oxygen adatom on copper (100)
functional: RPBE
remark: the same calculation in r2SCAN+rVV10 missed its lab check on barriers
hopping diffusion barrier in the easiest direction: 0.643 eV

reaction HfCl* → Hf* + Cl* on Si-terminated HfSi(210) (axes b < c < a)
functional: r²SCAN+rVV10//rev-vdW-DF2
remark: the same calculation in rev-vdW-DF2 missed its lab check
activation barrier from the adsorbed reactant: 1.30 eV

ionization of aqueous H$_3$PO$_2$ to H$_2$PO$_2$⁻ and H⁺, ligand, in any protonation state: hypophosphite
functional: ωB97M-V/SMD//B3LYP-D4 with 12 explicit outer waters plus a DLPNO-CCSD(T) correction found without them
remark: the method's mean absolute error on like measurements is 1.0 log units
pKa at 25 °C: 2.4

amorphous mixed oxide of indium, gallium and zinc in the atomic proportions 3:1:1, In atom (bonded to 6 O; 3.43 Å from the defect) at an O vacancy (charge +2; the missing O was bonded to 1 In and 2 Ga; nearest metals Ga at 2.0 Å, In at 2.1 Å, Ga at 2.3 Å, Zn at 2.7 Å and In at 3.4 Å)
functional: DFT (r2SCAN)
remark: not checked against measurements; a learned potential made the glass; without the cell's charged background, about 0.2 eV higher per unit of positive charge; with the core hole its sign may differ
initial-state In 1s binding-energy shift (relative to its element's mean in the defect-free film): 0.01 eV
initial-state In 1s binding-energy shift (relative to the same atom without the defect): 0.08 eV

diffusion of the interstitial H along the coincidence interface of Al3Sc(111) with Ti-terminated TiN(111), near-coincidence 1:4 cell, rotated through 0°, TiN layer under -3.4% and -3.4% in-plane strain
functional: RPBE
remark: the same calculation in r2SCAN missed its lab check; an idealized interface
segregation energy from the same defect in bulk Al3Sc (negative if bound): -1.29 eV

gas-phase dissociation LaCl3(NCMe) → LaCl3 + MeCN, NCMe: acetonitrile
functional: B2GP-PLYP-D3(BJ)//ωB97X-D3(BJ)
remark: not checked against measurements
bond dissociation energy at 0 K: 1.23 eV

melt-quenched amorphous InGaZnO$_4$ (quench rate 270 K/ps), O atom (bonded to 2 Ga; 3.09 Å from the defect) at an O vacancy (charge +2; the missing O was bonded to 2 In and 1 Zn; nearest metals Zn at 2.0 Å, In at 2.0 Å, In at 2.6 Å, Ga at 3.1 Å and Ga at 3.2 Å)
functional: LAK on r²SCAN geometries
remark: such values missed their lab check; a learned potential made the glass
quadrupole coupling C_Q of ¹⁷O: 4.49 MHz

wurtzite AlN alloyed with La at 8.33% of the cation sites, (0001) layer biaxially strained by -1%, one Al$_{44}$La$_4$N$_{48}$ quasirandom cell, no configurational averaging
functional: DFT (PBEsol)
remark: not checked against measurements
lattice constant a: 3.155 Å
lattice constant c: 5.112 Å

gas-phase dissociative ionization e⁻ + MoCl5(NHMe2) → MoCl5⁺ + HNMe2 + 2 e⁻
functional: PBE0-D3(BJ)//ωB97X-D3(BJ)
remark: not checked against measurements
thermochemical threshold energy at 0 K: 10.32 eV

the gas-phase dissociative ionization e⁻ + GeF4(thf) → GeF3(thf)⁺ + F + 2 e⁻, thf: tetrahydrofuran
functional: ωB97M-V//ωB97X-D3(BJ)
remark: not checked against measurements
thermochemical threshold energy at 0 K: 11.91 eV

amorphous Ga2O3, O atom (bonded to 4 Ga at 1.94 to 2.04 Å), defect-free, quenched sample 4
functional: HSE06 on r²SCAN geometries
remark: such values missed their lab check; a learned potential made the glass
quadrupole coupling C_Q of ¹⁷O: 2.45 MHz

Ta at the (11$\bar{2}$1)[1$\bar{1}$00] symmetric tilt boundary in hexagonal close-packed Ru, dopant on Ru site, 4.77 dopant atoms/nm²
functional: r²SCAN + Landauer transport
remark: this method missed its lab check on pure metals' clean boundaries; may not be converged
specific resistance added to the clean boundary's: 0.215 fΩ m²
specific resistance: 0.611 fΩ m²
mean electron reflection probability: 49.0 %
Landauer conductance per area: 0.8019 ×10¹⁵ S/m²